Calculations on Pb4HfZr3O12 [I4mm] with PBEsol yield a volume of 14.3 Å³ per atom.
With PBEsol, we obtain for a neutral C vacancy (VC) in CSi3 [No. 115] (32-atom supercell, Si-rich conditions) a formation energy of 1.85 eV.
Calculations on tungsten molybdenum platinum telluride (W2MoPtTe8) [No. 6] with PBE (remark: doubtful: it includes the strain energy of another functional's geometry) yield an energy of mixing from WMoTe4 and WPtTe4 in the P21/m structure of 45.16 meV/atom.
Calculations on thallium silver aluminum fluoride (TlAgAl2F8) [No. 139] with AM05 yield a hole mass (harmonic mean over directions) of 1.238 m_e.
Calculations on substitutional Cl on the S site (ClS) (site 2 of 2) in Sn3S2Se4 [No. 156] (x_Cl = 12.5%) with RPBE+D3(BJ) yield a calculated widest gap near the Fermi level of 0.421 eV and a calculated gap between filled and empty levels of 0.000 eV.
Calculations on Se substituting for S (site 4 of 6) in MgZn5S6 [P3m1] (1 in 18) with PBE yield a lattice constant a of 3.884 Å, a lattice constant c of 19.11 Å, a mean distance from the doped site to its 4 nearest neighbours of 2.494 Å and a change in volume per atom of 0.848 %.
With r2SCAN, we obtain for a freestanding sheet of indium telluride (InTe) a lattice constant a of 4.338 Å, a lattice constant b of 7.507 Å, a mean distance to the nearest neighbour of 2.823 Å, a height between the outermost atoms of 5.535 Å and a mean distance from In to its 4 nearest neighbours of 2.839 Å.
Calculations on substitutional Zn on the Mg site (ZnMg) in a sheet of magnesium iodide (MgI2) (substituted fraction x = 1/12) with r2SCAN yield a lattice constant a of 4.176 Å, a height between the outermost atoms of 3.338 Å, a mean distance from the doped site to its 6 nearest neighbours of 2.874 Å and a change in area per atom of -0.467 %.
In the lab, SiC (F-43m) shows a band gap of 2.36 eV (3C, 300 K). With BLYP, we obtain for 3C-SiC [No. 216] a calculated band gap of 1.72 eV.
Calculations on the (100) facet of Ti2Ag2SiGe [No. 31] (t_film = 5.7 Å) with r2SCAN yield a calculated band gap of 0.00 eV.
With MS2, we obtain for a neutral O vacancy (site 1 of 3) in CsH2PO4 [P21/m] (32-atom cell, from the pure elements) (remark: doubtful: it includes the strain energy of another functional's geometry) a formation energy of 3.00 eV.
With PBE, we obtain for tin silicide (SnSi) [No. 51] a lattice constant a of 4.285 Å, a lattice constant b of 4.208 Å, a lattice constant c of 12.22 Å, a density of 4.425 g/cm³, a mean distance to the nearest neighbour of 2.576 Å and a shortest distance between two atoms other than H of 2.453 Å.
Calculations on the (100) facet of t-HfO2 (t_film = 9.0 Å) with PBE yield a surface energy of 1.41 J/m².
With SevenNet-0 (machine-learned potential), we obtain for intermetallic CoAg2Cu [No. 12] (remark: without LO-TO splitting) a highest zone-center phonon frequency of 209 cm⁻¹.
With r²SCAN+D3(BJ)+SOC, we obtain for a freestanding sheet of zirconium tin selenide (ZrSnSe4) [No. 10] (layer count 1) a density of states within about 0.2 eV of the Fermi level of 0.165 states/eV per atom.
With SevenNet-l3i5 (machine-learned potential), we obtain for the (001) facet of δ′-Ti2N [No. 141] (t_film = 11.0 Å) a surface energy of 1.61 J/m².